DFT results

ordered In0.5Ga0.5AlO3 [Cm]; PW91; effective mass of electrons: 0.28 m₀
Cs2PbSnI4Br2 [Pmmm]; DFT-PBEsol; average bond length from I to its 2 closest atoms: 3.053 Å
L10 PdPt; WC; average DOS within approximately ±0.2 eV of the Fermi level: 1.918 states/eV per atom; average electron speed at the Fermi level: 3.208 10⁵ m/s
ordered Ga1.5Al0.5O3 [R3], Sn at the Ga position (site 2 of 3), 1 out of 12; SevenNet-0 (machine-learned potential); ΔE_sub: 1.68 eV
NbW2S4Se2 [Cm]; r²SCAN+D3(BJ); average DOS within approximately ±0.4 eV of the Fermi level: 0.288 states/eV per atom
3R-tungsten disulfide [R3m], 2D sheet, 4 monolayers; HSE06@PBE; theoretical lowest direct band-gap energy E_dir: 2.231 eV; vs lab value: bulk WS2 (3R, R3m): smallest direct gap 2.06 eV (77 K, A exciton transition energy, exciton binding not added)
LiSbTi2S6 [R3], neutral Ti vacancy (site 1 of 2), 30-atom supercell; DFT-HSE06 (remark: doubtful: the moment doesn't fit the electron count, so bands are partly filled on this k-mesh); theoretical largest E_g near the Fermi energy: 0.264 eV; theoretical highest occupied to lowest unoccupied eigenvalue gap: 0.000 eV; total spin magnetic moment of the cell: 0.991 μ_B; maximum atom-resolved spin moment: 0.158 μ_B
Bi2O2Se [I4/mmm], (101) surface, 3.7 Å film; DFT-r2SCAN; surface energy γ: 0.39 J/m²
lanthanum lutetium oxide (LaLuO3) [P3m1]; MACE-MPA-0 (machine-learned potential) (remark: doubtful: the cell is unstable against strain in DFT); C11: 169.3 GPa; C12: 150.1 GPa; C13: 74.75 GPa; C33: 147.1 GPa; C44: 49.57 GPa
SnSi2 [Imm2]; DFT-PBE; volume: 25.1 Å³ per atom
MgLa6In [Cm], neutral La vacancy (site 4 of 6), 24-atom supercell; DFT-PBE; average outward displacement of the defect's nearest neighbors: -0.056 Å; largest displacement of a host atom: 0.284 Å
ordered Sn0.5Ge0.5 [P-3m1], P at the Ge position (next to 1 Ge and 3 Sn), x_P = 25%; DFT-PBEsol; average DOS within approximately ±0.4 eV of the Fermi level: 0.204 states/eV per atom